Simulation summary

Crystal & Space group & Method & Result \\
\hline
triclinic MgCrC$_2$O$_6$ & P$\bar{1}$, no. 2 & r²SCAN+U+rVV10 & calculated energy gap 1.50 eV \\
cubic Co$_6$PdPt & Fm$\bar{3}$m, no. 225 & PBEsol & incompressibility 231 GPa \\